Crystal  System  Functional  Remark  Stable charge with the Fermi level at the VBM of InP [e]  Stable charge with the Fermi level at the CBM of InP [e]
In vacancy near the interface of Al2O3 on In-terminated InP(001)  6.5 Å into the InP from interface 1, the upper cation-terminated (001) face of InP against Al2O3, at a site bonded to 4 P  HSE06 hybrid DFT  one site in one model; shallow levels aren't counted; the defect moves or rebonds away from this site  1  -3